formula & space group & functional & shear elastic modulus [GPa] & elastic modulus [GPa] \\
\hline
rhombohedral sodium cadmium phosphide Na₄CdP₂ & R3̄m, no. 166 & r2SCAN+rVV10 & 14 & 35 \\
cubic Mg-Zr-Rh-Tl compound MgZrRhTl & F4̄3m, no. 216 & DFT-r2SCAN & 35 & 96 \\
orthorhombic Ta-Mo-Ga-Sn compound Ta₈MoGa₂Sn & Cccm, no. 66 & DFT-r2SCAN & 45 & 124 \\
Mg2NiZnGe2 & P-4m2 & DFT-PBEsol & 38 & 100 \\
tetragonal ordered TiW₁.₅Mo₂.₅Re₂ & P4/mmm, no. 123 & DFT-PBEsol & 136 & 354 \\
FeTi4W2Si4N13 & P21/m & DFT-r2SCAN & 88 & 213 \\
rhombohedral PbZrO3 & R3m & r2SCAN+rVV10 & 59.5 & 156 \\
orthorhombic La₃AlPo₆ & Cmc2₁, no. 36 & DFT-r2SCAN & 15 & 39 \\
orthorhombic Pr-Zn compound PrZn₂ & Imma, no. 74 & DFT-r2SCAN & 24 & 63 \\
monoclinic nickel chlorate (Ni(ClO₃)₂) & P2₁, no. 4 & r2SCAN+U & 17 & 43 \\
trigonal lutetium bismuth antimonide Lu₃BiSb₂ & P3̄m1, no. 164 & DFT-r2SCAN & 43 & 105 \\
cubic bismuth dioxide (BiO₂) & Fm3̄m, no. 225 & DFT-r2SCAN & 51 & 137 \\
hexagonal Ti-Al compound Ti₇Al & P6̄m2, no. 187 & DFT-r2SCAN & 55 & 142 \\
hexagonal niobium beryllium carbide NbBe₂C₂ & P6₃/mmc, no. 194 & DFT-r2SCAN & 204 & 481 \\
hexagonal Gd-Fe-Ni compound GdFeNi₄ & P6/mmm, no. 191 & DFT-r2SCAN & 69 & 179 \\
tetragonal hafnium rhodium platinum boride Hf₂Rh₅PtB & P4/mmm, no. 123 & DFT-r2SCAN & 111 & 290 \\